First-principles data

1. linnaeite (tricobalt tetrasulfide): SCAN theoretical band gap 0.00 eV
2. TiV2NbO8 (Pm): HSE06 hybrid DFT theoretical band gap 0.00 eV
3. 2H-WSe2 (P63/mmc): rev-vdW-DF2 theoretical band gap 0.96 eV [observed: band gap 1.2 eV (layer-type)]
4. ZrWMo (Imma), (001) biaxial strain, ε∥ = +1%, ε⊥ = 0: vdW-DF-C09 theoretical band gap 0.00 eV